Q: What does PBE give for tetragonal LiYO2 [I4_1/amd, No. 141]?
A: The electron mass in the lightest direction is 0.38 mₑ, the electron mass in the heaviest direction is 0.58 mₑ, the density-of-states mass of the electrons is 0.49 mₑ, the electrons' distance to the next band at their edge is 0.63 eV, the electrons' least distance to the next band, among the states near their edge is 0.58 eV and the hole mass in the lightest direction is 0.68 mₑ.